Simulation summary

Q: What does PBEsol give for an Ag-on-Ti substitution (AgTi) in TiNbRu₂ [P4/mmm] (doped with 12.5% silver and biaxially strained by +1% in the (001) plane)?
A: The lattice constant a is 4.418 Å, the lattice constant c is 3.065 Å, the mean distance from the doped site to its 8 nearest neighbours is 2.777 Å and the change in volume per atom is 0.174 %.

Q: What does EAM (force field) give for CoAgCu₂ [P4/mmm]?
A: The lowest optical phonon at the zone centre (negative if imaginary) is 86.81 cm⁻¹.

Task: estimate the LDA result for a two-dimensional crystal of GeBiSbTe₄ [R3m] (1 layer thick) (remark: doubtful).
Answer: ionization potential 4.93 eV

Task: estimate the r²SCAN+rVV10+SOC result for the (0 1 0) facet of InI (indium monoiodide) [Cmcm] (d_slab = 18.7 Å).
Answer: calculated smallest direct gap 1.633 eV

Task: estimate the PBE result for the (1 0 1) facet of ZnZr₂ [I4/mmm] (d_slab = 15.8 Å).
Answer: mean distance to the nearest neighbour 2.916 Å, distance between the film's outermost nuclei 14.30 Å and shortest distance between two atoms 2.875 Å

Task: estimate the HSE03 result for Ba₄ZnCd₃O₄Se₄ [Pm].
Answer: calculated band gap 1.29 eV

Task: estimate the LDA result for a two-dimensional crystal of Hf₂S₃Se [Cm] (2L) (remark: doubtful).
Answer: ionization potential 6.08 eV

Q: What does PET-OMat-S (machine-learned potential) give for Hf4Ti3IrSi8 [Pm]?
A: The shear modulus (Hill average) is 75.47 GPa, the Young's modulus (Hill average) is 194.2 GPa, the Poisson's ratio (Hill average) is 0.286, the longitudinal speed of sound in a polycrystal is 5.505 km/s, the transverse speed of sound in a polycrystal is 3.011 km/s and the elastic Debye temperature is 397.6 K.

Task: estimate the r²SCAN result for the (0 1 0) facet of Ti₂HfCN₂ [Imm2] (d_slab = 4.3 Å).
Answer: surface energy 1.72 J/m²

Q: What does PBE give for the (0 1 0) facet of TaTiSi₂ [Pmc2₁] (d_slab = 14.9 Å) (remark: doubtful: it includes the strain energy of another functional's geometry)?
A: The surface energy is 2.42 J/m².

Task: estimate the PBE+D3(BJ) result for a sheet of NbWSe4 [Cm] (1 layer).
Answer: cleavage energy 0.64 J/m²

Q: What does PBEsol give for the (112̄0) facet of Ca₂SbCl [P3m1] (d_slab = 6.9 Å)?
A: The calculated band gap is 1.02 eV.

Q: What does LDA give for the (0001) facet of RuCo₂ [P3̄m1] (d_slab = 18.3 Å) (remark: not the ground state)?
A: The net moment is 0.84 μB per atom.

Task: estimate the LDA result for ScInO₃ [R3c].
Answer: static permittivity 15.6

Task: estimate the PBEsol result for the (112̄0) facet of Cd₂ZnSeTe₂ [P3m1] (d_slab = 6.6 Å).
Answer: surface energy 0.31 J/m²

Task: estimate the PET-OMat-S (machine-learned potential) result for the (112̄0) facet of GaBP₂ [R3m] (d_slab = 5.3 Å).
Answer: surface energy 0.73 J/m²

Q: What does r²SCAN give for a two-dimensional crystal of Mn₂AsPS₆ (remark: doubtful)?
A: The work function is 4.82 eV.

Q: What does PBE give for a two-dimensional crystal of BN (boron nitride) [P6̄m2] (1 layer thick)?
A: The electron affinity is 1.15 eV.
As measured, BN (cubic, F-43m) has an electron affinity of -0.3 eV.

Q: What does LDA give for Zr substituting for Hf in C15 HfFe2 [Fd-3m] (25% Zr)?
A: The density of states within about 0.4 eV of the Fermi level is 0.965 states/eV per atom, the spin polarisation near the Fermi level is -10.70 %, the net spin moment of the cell is 12.21 μB and the largest spin moment on one atom is 1.724 μB.

Task: estimate the PBEsol result for the (1 1 1) facet of L12 Fe₃Pt [Pm3̄m] (d_slab = 4.2 Å).
Answer: work function 4.90 eV

Task: estimate the PET-MAD-S 1.6 (machine-learned potential) result for the (100) surface of Hf3Ti2N5 [C2/m] (4.5 Å film).
Answer: surface energy 2.70 J/m²

Task: estimate the HSE06 result for a two-dimensional crystal of AlCl₃ (aluminum trichloride) [C2/m] (1 layer thick) (remark: doubtful: the step to a band edge, which was taken from another method's bands, may not hold here).
Answer: ionization potential 8.87 eV

Q: What does PBE give for a Mg-on-Cr substitution (MgCr) in a sheet of CrCl₃ (chromium trichloride) (1 in every 8 substituted)?
A: The substitution energy is -0.85 eV.

Q: What does AM05 give for a neutral W-site vacancy (VW) in WSiC₂ [P6₃mc] (simulation box of 32 atoms)?
A: The density of states within about 0.4 eV of the Fermi level is 0.358 states/eV per atom.